DFT results

compound	space group	case	method	remark	result
orthorhombic YbSi	#63	-0.8% uniaxial strain parallel to [100]	DFT (PBEsol)	-	minimum optical phonon frequency ω_min at the Γ point (imaginary modes negative) 84.45 cm⁻¹
trigonal AlGa2N3	#156	+1.5% uniaxial strain parallel to [11-20]	DFT (LDA)	-	minimum optical phonon frequency ω_min at the Γ point (imaginary modes negative) 121.9 cm⁻¹; direction-averaged optical dielectric constant 5.286; directionally averaged long-wavelength refractive index 2.299
rhombohedral MoLi6O6	#148	-	PET-MAD-S 1.6 (machine-learned potential)	-	minimum optical phonon frequency ω_min at the Γ point (imaginary modes negative) 161.1 cm⁻¹
Na2TaNbO6	P4/mmm	-	DFT (r2SCAN)	-	minimum optical phonon frequency ω_min at the Γ point (imaginary modes negative) -163.0 cm⁻¹
tetragonal ordered InP0.5As0.5	#115	shear strain of +2.4% between the [110] and [001] directions	GFN1-xTB (tight binding)	-	minimum optical phonon frequency ω_min at the Γ point (imaginary modes negative) 33.32 cm⁻¹
trigonal MoZrHfN3	#156	-	SevenNet-0 (machine-learned potential)	-	minimum optical phonon frequency ω_min at the Γ point (imaginary modes negative) 23.10 cm⁻¹
orthorhombic Zr2LaNaO6	#38	-	MACE-MPA-0 (machine-learned potential)	-	minimum optical phonon frequency ω_min at the Γ point (imaginary modes negative) -60.97 cm⁻¹
tetragonal GaLaBaO4	#107	-3% uniaxial strain parallel to [001]	DFT (PBE)	-	minimum optical phonon frequency ω_min at the Γ point (imaginary modes negative) 48.30 cm⁻¹; direction-averaged optical dielectric constant 4.785; directionally averaged long-wavelength refractive index 2.188; birefringence (n_e − n_o) 0.084
cubic perovskite cesium strontium trifluoride	-	-	DFT (PBEsol)	doubtful	minimum optical phonon frequency ω_min at the Γ point (imaginary modes negative) -79.73 cm⁻¹
monoclinic ordered Ge1.5Si1.5Sb4	#6	-	PET-OMat-S (machine-learned potential)	-	minimum optical phonon frequency ω_min at the Γ point (imaginary modes negative) -39.17 cm⁻¹
rhombohedral Cu3NaO2	#166	-	DFT (PBE)	-	minimum optical phonon frequency ω_min at the Γ point (imaginary modes negative) 54.43 cm⁻¹
trigonal platinum diantimonide	#164	-	PBE+D3(BJ)	-	minimum optical phonon frequency ω_min at the Γ point (imaginary modes negative) 113.5 cm⁻¹